Within r2SCAN meta-GGA, NiCuZn₃Sb₃ [P3m1] is found to have an enthalpy of formation of -0.08 eV per atom.

Within GGA-PBE, Ru₈H₃ [P-3m1] (no spin) is found to have a ρ of 11.55 g cm⁻³, a cohesive energy E_c of 5.46 eV per atom and a DOS at E_F of 0.69 per eV per atom.

Within HSE06 hybrid DFT, Ce₂CdN₂Te₂ [P4₂/nmc] is found to have a calculated minimum direct band gap of 1.36 eV.

SrRu₂As₂ [I4/mmm] was studied in r2SCAN+rVV10, where its net magnetic moment μ equals 0.00 μ_B/atom.

In experiments on AlPO4 (berlinite, P3121), the formation enthalpy is -1733.4 kJ/mol (298.15 K). Within r2SCAN meta-GGA, AlPO₄ [P3₁21] is found to have an enthalpy of formation of -2.85 eV per atom.

Cs4Mn3V4O15 [R3] was studied in r2SCAN+U (remark: the magnetic order is undecided), where its max. atomic moment equals 4.18 Bohr magnetons, its magnetisation μ_0M equals 0.11 T and its energy by which FM order is favored over the best competing order equals -1 meV per magnetic atom.

BaH₂ [P4₂/mnm] was studied in r2SCAN meta-GGA, where its r2SCAN high-frequency relative permittivity equals 3.06.

Within HSE06 hybrid DFT, La₂Hg₂O₂Te₃ [I-4m2] is found to have a calculated minimum direct band gap of 1.33 eV.

AuClF [I-42d] was studied in HSE06 hybrid DFT, where its calculated energy band gap equals 2.36 eV.

Within r2SCAN meta-GGA, HfTcP [P-62m] is found to have an enthalpy of formation of -1.12 eV per atom.

Within r2SCAN+rVV10, BeHCl [Cmc2₁] (orbitals: Be Cl H) is found to have a calculated monolayer E_g,dir − E_g of 0.14 eV, an IP of the freestanding monolayer of 8.04 eV, a ΔE_vac across an isolated layer of 0.00 eV, a calculated bandgap difference ΔE_g (isolated layer minus bulk crystal) of 0.24 eV and an isolated-layer net areal moment density m/A of 0 μB per nm².

In the lab, PbMoO4 (I41/a) shows a density of 6.95 g/cm³ (X-ray density). Within HSE06+D3, wulfenite (PbMoO₄) [I4₁/a] is found to have a calculated minimum direct band gap of 3.93 eV, a ρ of 6.96 g cm⁻³ and a ΔE vs. competing phases of -97 meV per atom.